Formula  Case  Method  Remark  Initial-state contribution to the In 1s binding energy shift from the average over In atoms in the defect-free film [eV]  Initial-state In 1s core-level binding energy shift relative to the same atom in the defect-free structure [eV]
non-crystalline InGaZnO4  In atom (bonded to 5 O; to 6 O without the defect; 3.78 Å from the defect) at interstitial H (charge -1; as a hydroxyl; nearest metals Zn at 2.4 Å, Ga at 2.5 Å, Ga at 2.5 Å, In at 2.7 Å and Zn at 3.2 Å)  r2SCAN  not checked against measurements; a learned potential made the glass; metals trap two of the electrons, and in HSE06 such forms are almost never as stable as charge +1; includes a lasting rearrangement of the glass; without the cell's charged background, about 0.2 eV higher per unit of positive charge; with the core hole its sign may differ  0.04  0.10